At the DFT-r2SCAN level, ordered Ni2Si0.5Ge0.5 (#187) shows a DOS within ~0.2 eV of E_F of 0.558 states/eV per atom.